At the r2SCAN level, Ba2InO3Cl [P4/nmm] shows a wavenumber of the lowest-lying optical phonon at the Brillouin zone centre (negative if imaginary) of 40.30 cm-1, a relative permittivity εr (electronic contribution, averaged over directions) of 3.820, a static refractive index n(0) averaged over directions of 1.954 and an optical anisotropy Δn (ne − no) of -0.021. At the PET-MAD-S 1.6 (machine-learned potential) level, Bi1 Ge2 Sr1 [P4/mmm, #123] shows a wavenumber of the lowest-lying optical phonon at the Brillouin zone centre (negative if imaginary) of -96.12 cm-1. At the PBEsol level, Hf2CSn MAX phase (+2.25% shear deformation between [1-100] and [0001]) shows a wavenumber of the lowest-lying optical phonon at the Brillouin zone centre (negative if imaginary) of 52.00 cm-1. At the HSE03 level, Co2 Hf1 Sc1 [Fm-3m, #225] shows a wavenumber of the lowest-lying optical phonon at the Brillouin zone centre (negative if imaginary) of 169.8 cm-1. According to PBEsol+D3, AgIn2AsS2 [I-4m2] (at 1 GPa) has a wavenumber of the lowest-lying optical phonon at the Brillouin zone centre (negative if imaginary) of 33.22 cm-1. At the HSE03 level, Cu1 In1 Ni2 [P4/mmm, #123] shows a wavenumber of the lowest-lying optical phonon at the Brillouin zone centre (negative if imaginary) of 124.5 cm-1. At the PET-MAD-S 1.6 (machine-learned potential) level, Cd4 Mg1 S5 [R3m, #160] (-2.4% (11-20) biaxial strain) shows a wavenumber of the lowest-lying optical phonon at the Brillouin zone centre (negative if imaginary) of 27.24 cm-1. According to PBEsol, Cd1 Mg1 Se4 Zn2 [I-42m, #121] has a wavenumber of the lowest-lying optical phonon at the Brillouin zone centre (negative if imaginary) of 56.41 cm-1.